La_Hf point defect in Pca21-HfO2, located at the 90° domain wall (head-to-tail configuration, wall plane (011)), twinning by the b/c axis swap (a,c,b), defect in charge state -1 located at (0.5, 0.5, 0) in the cell of the nonpolar parent structure, one per 74 Å² of twin wall | r2SCAN+rVV10 | shortest bond length of La at its most favourable position at the domain wall: 2.27 Å | La Bader charge at the energetically favored wall site: 2.15 e | shortest lanthanum bond in the energetically preferred domain: 2.22 Å | La Bader charge in the more stable domain: 2.14 e